Simulation summary

* GeSi₂As₃ [#12], for T = 600 K: r2SCAN+rVV10 median heat-carrier speed in the most thermally conductive direction 2.2 km/s, median heat-carrier lifetime in the most thermally conductive direction 18 ps
* TlCuAsO₄ [#15], for T = 300 K: DFT-r2SCAN median group speed of heat-carrying modes in the direction of poorest heat conduction 0.80 km/s, τ_median of heat carriers along the axis of smallest κ 6.5 ps